DFT results

Formula  Symmetry  System  Method  Remark  Result
triclinic Pb3S2Te  P-1  Sb substitutional on Te, 1 in 4  HSE06  doubtful: it includes the strain energy of another functional's geometry  substitution energy 1.67 eV
tetragonal IrSi3Tb  I4mm  Ga substitutional on Si (5-fold site), 1 in 15  PET-OMat-S (machine-learned potential)  -  substitution energy 0.33 eV
monoclinic AuCa4Pt  C2/c  (001)-oriented surface, 10.9 Å film  PBEsol  -  work function 2.96 eV
tetragonal Mg2Y3  P4/mmm  -  PBEsol  -  lowest optical phonon at the zone centre (negative if imaginary) 50.66 cm⁻¹